First-principles data

At the PBEsol level, the band of the bend of OH bonded to Si (mixed with the Si-O stretch of OH bonded to Si; the lower in wavenumber of 2 such; one mode per cell) at the reacting site after the step Hf-O-H* + SiCl4 → Hf-O-SiCl3* + HCl (earlier: HfCl4 binds at O-H and loses Cl as HCl, then H2O replaces the grafted group's Cl with OH, releasing HCl (three times)) on low-cristobalite SiO2(101) (single-silanol coverage: 4.9 nm⁻²) (A_cell = 1.6 nm²) (remark: not checked against measurements; a dipole slope is far from the other methods'; the product may have lower forms; rough, from few k-points) shows an IR band intensity per simulation cell (sum over both field directions parallel to the surface) of 110 km/mol. According to r2SCAN+rVV10, the band of the symmetric Si-H stretch of SiH2 bonded to Si (one mode per cell) at the reacting site after the step Si2H6(g) → Si2H5* + H* (at the two atoms of one dimer (bare Si and bare Ge)) on clean Si(001)-2×1 (2.4 nm² cell) (remark: not checked against measurements; this method's intensities are noisy on Si and Ge, and weak ones by twofold or more; the product may have lower forms) has an IR intensity per cell with the field normal to the surface of 8.2 km/mol. At the PBEsol level, the band of the antisymmetric Si-H stretch of SiH3 bonded to N (one mode per cell) at the reacting site after the step N-H* + SiH3(NiPr2) → N-SiH3* + HNiPr2 on β-Si3N4(0001) with 6.0 NH2/nm² and 6.0 NH/nm² (A_cell = 1.5 nm²) (remark: not checked against measurements; the product may have lower forms) shows an IR intensity per cell with the field normal to the surface of 0.6 km/mol.